First-principles data

Q: What does RPBE ΔSCF on r2SCAN+rVV10 geometries give for a surface Rh atom (bonded to 9 Rh, and to Cl of the adsorbate; level with the adsorbate-free surface's top heavy atom; one of 6 alike) beside reacted SOCl2 (split into OS (on Rh) and 2 × Cl (on Rh)) on clean (111) surface of rhodium (surface coverage 1.01 nm⁻²) (remark: other products may be lower)?
A: The Rh 3d5/2 binding energy (referenced to the Fermi level, calibrated to one measured line) is 306.85 eV and the Rh 3d5/2 core-level shift with respect to the substrate line is -0.37 eV.